DFT results

PBEsol gives orthorhombic TaWCN [No. 31] a lowest optical phonon frequency at Γ (imaginary shown as negative) of 122.8 1/cm, a λ_ep of 0.323 and an electronic MFP λ_e (T = 300 K) of 7.814 nm.

r2SCAN gives BGa4P4Sb [R3m] a lowest optical phonon frequency at Γ (imaginary shown as negative) of 43.76 1/cm.